First-principles data

According to r²SCAN, Ba3CoN3 (space group P63/m) (no spin) has a ρ of 5.59 g/cm3, an atomization energy per atom of 4.15 eV/atom and a DOS at EF of 0.809 per eV per atom.
According to r2SCAN+rVV10, 2H delafossite copper(I) aluminate (remark: no self-trapped carrier was found) has a stabilisation energy of the self-trapped hole relative to the delocalised hole of 0.00 eV.